Computed values

r2SCAN+rVV10 gives CuMnVSe4 (Imma) a magnetic moment per atom of 0.72 μB per atom.
r2SCAN+rVV10 gives LiBa2BiO (P4/mmm) a magnetic moment per atom of 0.00 μB per atom.
DFT (r2SCAN) gives Sr3Al8 (I4/mmm) a magnetic moment per atom of 0.00 μB per atom.
r2SCAN+rVV10 predicts that rock-salt nickel monoxide has a magnetic moment per atom of 0.00 μB per atom.
DFT (r2SCAN) predicts that CaY2Ag2O5 (R-3m) has a magnetic moment per atom of 0.00 μB per atom.
DFT (r2SCAN) gives ScInN2 (I41/amd) a magnetic moment per atom of 0.00 μB per atom.
r2SCAN+rVV10 gives Mo3S7 (P1) a magnetic moment per atom of 0.00 μB per atom.
r2SCAN+rVV10 gives SnMoN2 (Pmn21) a magnetic moment per atom of 0.00 μB per atom.
DFT (r2SCAN) predicts that Ti3RuGa2Ge3 (P1) has a magnetic moment per atom of 0.00 μB per atom.
r2SCAN+U gives Ni2MnO4 (Imma) a magnetic moment per atom of 1.00 μB per atom.
DFT (r2SCAN) predicts that NaCo9Si4 (I4/mcm) has a magnetic moment per atom of 0.65 μB per atom.
r2SCAN+rVV10 predicts that MgPNS2 (P42/mcm) has a magnetic moment per atom of 0.00 μB per atom.
hybrid DFT (HSE06) predicts that BaReO3 (P63/mmc) has a magnetic moment per atom of 0.00 μB per atom.
DFT (r2SCAN) predicts that tungsten silicide (WSi2) (Pnma) has a magnetic moment per atom of 0.00 μB per atom.
DFT (r2SCAN) gives In2GeO2 (P21/m) a magnetic moment per atom of 0.00 μB per atom.
DFT (r2SCAN) predicts that Cr5AlC4 (P63/mmc) (remark: the magnetic order is undecided) has a magnetic moment per atom of 0.20 μB per atom.